| Formula | Space group | System | Theory | Remark | Surface formation energy [J/m2] | experiment |
|---|---|---|---|---|---|---|
| AlCoNiTi(110) surface | P4mm, no. 99 | 8.3 Å film | DFT (PBE) | doubtful: it includes the strain energy of another functional's geometry | 1.7 | - |
| rock salt CTa(001) surface | - | 9.0 Å film | DFT (PBE) | - | 1.6 | CTa (phase not stated): mean surface energy = 1.29 J/m² (1373 K) |
| Sb2Ti(101) surface | I4/mcm, no. 140 | 4.3 Å film | DFT (PBEsol) | - | 1.1 | - |
| F6GeKNa(110) surface | F-43m, no. 216 | 11.7 Å film | DFT (PBE) | - | 0.3 | - |
| AlAs(001) surface | Pa-3, no. 205 | 3.5 Å film | DFT-LDA | doubtful: it includes the strain energy of another functional's geometry | 0.6 | - |
| PbSnTe2(11-20) surface | R-3m, no. 166 | 4.5 Å film | DFT (PBE) | doubtful: it includes the strain energy of another functional's geometry | 0.1 | - |
| AlN2Y(11-20) surface | R-3m, no. 166 | 9.6 Å film | BLYP | doubtful: it includes the strain energy of another functional's geometry | 1.0 | - |
| ordered Ga0.4Al0.6As0.8Sb0.2(11-20) surface | R3m, no. 160 | 6.2 Å film | DFT (PBE) | - | 0.6 | - |
| MoNbW(010) surface | Fmm2, no. 42 | 11.3 Å film | MACE-MPA-0 (machine-learned potential) | - | 2.8 | - |
| NiPtSi2(010) surface | Pmc21, no. 26 | 5.9 Å film | DFT (PBE) | - | 1.9 | - |
| ilmenite-type BiNaO3(11-20) surface | - | 8.4 Å film | SevenNet-0 (machine-learned potential) | - | 0.8 | - |
| cubic InN(110) surface | - | 7.1 Å film | revTPSS | doubtful: it includes the strain energy of another functional's geometry | 1.4 | - |
| Mo3Nb2(100) surface | C2/m, no. 12 | 13.0 Å film | optB88-vdW | doubtful: it includes the strain energy of another functional's geometry | 3.0 | - |
| TaRuNiAl | P4mm | (110) surface, 4.3 Å film | DFT (PBEsol) | doubtful: it includes the strain energy of another functional's geometry | 2.1 | - |
| TiPtSi | Pnma | (001) surface, 7.4 Å film | PET-OMat-S (machine-learned potential) | - | 2.1 | - |
| trigonal LiNbO3(11-20) surface | - | 5.2 Å film | DFT (r2SCAN) | - | 1.1 | - |
| Fe(111) surface | Im-3m, no. 229 | 12.7 Å film | WC | doubtful: it includes the strain energy of another functional's geometry | 3.3 | Fe (Im-3m): mean surface energy = 2.1 J/m² (generally measured just below the melting point) |
| AlAs2Ga2P(010) surface | Imm2, no. 44 | 6.0 Å film | DFT (PBE) | - | 0.6 | - |
| Cs2Te | Pnma | (001) surface, 5.7 Å film | PET-MAD-S 1.6 (machine-learned potential) | - | 0.1 | - |
| ordered Sn0.5Ge0.5O2(100) surface | Cmmm, no. 65 | 6.5 Å film | SevenNet-0 (machine-learned potential) | - | 0.8 | - |
| SrZrO3 | Pnma | (100) surface, 11.8 Å film | MACE-MPA-0 (machine-learned potential) | - | 1.1 | - |
| Fe3Co2 | R-3m | (0001) surface, 12.3 Å film | EAM (force field) | - | 2.2 | - |
| vaesite (NiS2) | - | (001) facet, 11.0 Å film | DFT (r2SCAN) | doubtful: it includes the strain energy of another functional's geometry | 0.2 | - |
| In2GaAs3 | I-4m2 | (100) surface, 6.3 Å film | MACE-MPA-0+D3(BJ) (machine-learned potential) | - | 0.7 | - |
| tetragonal Si2W(001) surface | I4/mmm, no. 139 | 15.6 Å film | DFT (PBEsol) | - | 2.8 | - |
| ordered HgS0.2Se0.8(11-20) surface | R3m, no. 160 | 4.3 Å film | PET-MAD-S 1.6 (machine-learned potential) | - | 0.2 | - |
| Ga2AlAs3 | Imm2 | (010) surface, 6.0 Å film | DFT (r2SCAN) | - | 0.8 | - |
| AgAl2Cu(110) surface | P4mm, no. 99 | 4.0 Å film | EAM (force field) | - | 1.2 | - |
| CuRuTiW(110) surface | P4mm, no. 99 | 6.6 Å film | DFT (r2SCAN) | doubtful: it includes the strain energy of another functional's geometry | 2.4 | - |
| BiPbRh(010) surface | Ima2, no. 46 | 10.1 Å film | revPBE | doubtful: it includes the strain energy of another functional's geometry | 0.3 | - |
| HfPdSi(001) surface | Pnma, no. 62 | 11.3 Å film | DFT (PBEsol) | - | 2.6 | - |
| γ-O7Si2Y2(010) surface | P21/c, no. 14 | 16.2 Å film | DFT-LDA | doubtful: it includes the strain energy of another functional's geometry | 1.3 | - |